diamond cubic elemental silicon in Fd-3m, No. 227, N–H defect pair (N_Si–H_i), charge 0, C3v symmetry by HSE06 at r²SCAN's lattice → bond length r(H–Si) at the defect centre (64-site cell, one-point Brillouin-zone sampling) 1.473 Å, mean N–Si distance over 3 neighbors of the defect N atom in a 64-site cell with one k-point 1.839 Å
HfSiO4 in I41/amd, P on Si's site next to interstitial H, charge -2, C1 symmetry by PBEsol at r²SCAN's lattice (remark: the structure may be metastable in r2SCAN) → d_min(H–Si) at the defect 1.582 Å, average P–O bond length over 3 bonds to the defect P 1.593 Å
4H-SiC in P63mc, interstitial H next to interstitial O, 4H polytype, charge -1, Cs symmetry by RPBE at r²SCAN's lattice (remark: the structure may be metastable in r2SCAN) → d_min(H–Si) at the defect 1.520 Å, O–C bond length at the defect 1.416 Å
quartz (silicon(IV) oxide) in P3221, No. 154, S–H defect pair (S_O–H_i), charge -1, C1 symmetry by PBEsol at r²SCAN's lattice → H–Si bond length at the defect 1.502 Å
β-trisilicon tetranitride, vacancy–H defect pair (V_N–H_i), charge -3, Cs symmetry by r²SCAN → H–Si bond length at the defect 1.564 Å, total spin magnetic moment 1 Bohr magnetons
α-aluminium oxide in R-3c, No. 167, Si–H defect pair (Si_Al–H_i), charge -1, C3 symmetry by RPBE at r²SCAN's lattice → H–Si bond length at the defect 1.419 Å
h-boron nitride, Si–H defect pair (Si_B–H_i), at the measured lattice, charge 0, C3v symmetry by r²SCAN → H–Si bond length at the defect 1.442 Å, total spin magnetic moment 0 Bohr magnetons
Si2N2O in Cmc21, O on N's site next to interstitial H, charge 0, C1 symmetry by HSE06 at r²SCAN's lattice → H–Si bond length at the defect 1.460 Å, average O–Si bond length over 2 bonds to the defect O 1.633 Å